Within HSE06, an O vacancy near the interface of amorphous Al2O3 on bixbyite In2O3(001) (1.9 Å into the amorphous Al2O3 from interface 2, at a site bonded to 3 Al) (remark: one site in one model; shallow levels aren't counted; a lower structure may be missing) is found to have a lowest-energy charge state throughout the gap of In₂O₃ (bixbyite) of 2 e.